When NaP2TeO8 [C2/m] is calculated with r²SCAN, the V/N is 13.3 A^3/atom.